Calculated properties

ScBi3O6 (R-3) | DFT-r2SCAN | Wulff shape elongation: 2.17 | degree of flatness of the equilibrium particle shape: 1 | percentage area of the main crystallographic form in the equilibrium habit: 71 % | surface energy weighted by Wulff facet area fractions: 0.35 J m-2 | formation energy at a particle size of 5 nm: -1.819 eV per atom | sphericity of the equilibrium crystal shape: 0.85
Y2Si (Cmcm) | DFT-r2SCAN | Wulff shape elongation: 1.23 | degree of flatness of the equilibrium particle shape: 1.04 | percentage area of the main crystallographic form in the equilibrium habit: 24 % | surface energy weighted by Wulff facet area fractions: 1.14 J m-2 | formation energy at a particle size of 5 nm: -0.381 eV per atom | sphericity of the equilibrium crystal shape: 0.94